DFT results

1. tetragonal BrCl₂Na₃ (space group I4/mmm, tetragonal): GGA-PBEsol min. optical phonon freq. at Γ (imag. as negative) 55.10 cm^-1, average electronic part of the relative permittivity 2.691, directionally averaged long-wavelength refractive index 1.641, Δn (n_e − n_o) -0.005